Computed values

With DD-PBE0 on HSE06 geometries, we obtain for the Sc$_\text{Ga}$–B$_\text{Ga}$ complex in α-GaN (charge +1, spin 1/2, about Cs symmetry, nucleus: N with 3 Ga at 1.94 to 1.96 Å, with the most spin) an isotropic hyperfine parameter A$_{iso}$ of ¹⁴N of 29.1 MHz, a dipolar hyperfine coupling T of ¹⁴N (A∥ = A$_{iso}$ + 2T) of 36.9 MHz, a C$_Q$(¹⁴N) of 4.26 MHz and a Voronoi spin population of the atom of 0.806 electrons. With HSE06, we obtain for Bi$_\text{Si}$ in sinoite (Si$_2$N$_2$O) (charge -2, spin 1/2, about C1 symmetry, nucleus: N with 3 Si at 1.72 to 1.74 Å, 3.18 Å from the atom with the most spin) (remark: this charge is never the stable one) an isotropic hyperfine parameter A$_{iso}$ of ¹⁴N of 14.3 MHz, a dipolar hyperfine coupling T of ¹⁴N (A∥ = A$_{iso}$ + 2T) of 2.08 MHz, a C$_Q$(¹⁴N) of -2.32 MHz, a quadrupolar asymmetry parameter η$_Q$ of 0.10, a Voronoi spin population of the atom of 0.068 electrons and a s-projected spin magnetization within the atom's PAW sphere of 0.005 electrons. Calculations on the N$_\text{i}$–Ge$_\text{Al}$ complex in wurtzite AlN (space group P6$_3$mc) (charge -1, spin 1/2, about Cs symmetry, nucleus: N with 1 N at 1.47 Å, 1 Ge at 1.79 Å and 3 Al at 2.02 to 2.18 Å, part of the defect, 1.79 Å from the atom with the most spin) with DD-PBE0 on HSE06 geometries (remark: this charge is never the stable one) yield an isotropic hyperfine parameter A$_{iso}$ of ¹⁴N of -4.42 MHz, a dipolar hyperfine coupling T of ¹⁴N (A∥ = A$_{iso}$ + 2T) of 0.29 MHz, a C$_Q$(¹⁴N) of 5.36 MHz and a Voronoi spin population of the atom of -0.008 electrons. Calculations on Al on Si's site next to Mg on Si's site in β-Si3N4 (space group P63/m) (charge 0, spin 1/2, about C1 symmetry, nucleus: N with 2 Si at 1.65 to 1.66 Å and 1 Mg at 1.91 Å, 3.11 Å from the atom with the most spin) with DD-PBE0 on HSE06 geometries yield an isotropic hyperfine parameter A$_{iso}$ of ¹⁴N of 1.81 MHz, a dipolar hyperfine coupling T of ¹⁴N (A∥ = A$_{iso}$ + 2T) of 1.91 MHz, a C$_Q$(¹⁴N) of 1.31 MHz and a Voronoi spin population of the atom of 0.035 electrons. Calculations on Be on B's site in h-BN (space group P63/mmc) (at the measured lattice, charge 0, spin 1/2, about C2v symmetry, nucleus: N with 3 B at 1.44 to 1.47 Å, 4.45 Å from the atom with the most spin) with r2SCAN on HSE06 geometries (remark: in a test radical the isotropic part was over 25% off the all-electron value) yield an isotropic hyperfine parameter A$_{iso}$ of ¹⁴N of 5.44 MHz and a dipolar hyperfine coupling T of ¹⁴N (A∥ = A$_{iso}$ + 2T) of 4.63 MHz. Calculations on S on Si's site next to interstitial N in diamond cubic Si (space group Fd-3m) (charge 0, spin 1/2, about Cs symmetry, nucleus: N with 3 Si at 1.71 to 1.77 Å, part of the defect, 5.34 Å from the atom with the most spin) with DD-PBE0 on HSE06 geometries (remark: the cell is far too small for this state) yield an isotropic hyperfine parameter A$_{iso}$ of ¹⁴N of 0.86 MHz, a dipolar hyperfine coupling T of ¹⁴N (A∥ = A$_{iso}$ + 2T) of 0.19 MHz, a C$_Q$(¹⁴N) of -1.67 MHz and a Voronoi spin population of the atom of 0.004 electrons. Calculations on the Sr$_\text{Hf}$–N$_\text{O}$ complex in baddeleyite-type HfO$_2$ (charge +2, spin 1/2, on the O site with 3 Hf at a mean 2.08 Å, about C1 symmetry, nucleus: N with 2 O at 1.34 to 1.38 Å, 3 Hf at 2.44 to 2.91 Å and 1 Sr at 2.99 Å, part of the defect and with the most spin) with PBEsol on HSE06 geometries yield an isotropic hyperfine parameter A$_{iso}$ of ¹⁴N of 26.4 MHz, a dipolar hyperfine coupling T of ¹⁴N (A∥ = A$_{iso}$ + 2T) of 37.9 MHz, a C$_Q$(¹⁴N) of 4.96 MHz and a Voronoi spin population of the atom of 0.613 electrons.